Computed values

NaMgIrH6 [F-43m, No. 216]
functional: HSE
computed largest E_g near the Fermi energy: 4.662 eV
computed E_gap (HOMO-LUMO): 4.662 eV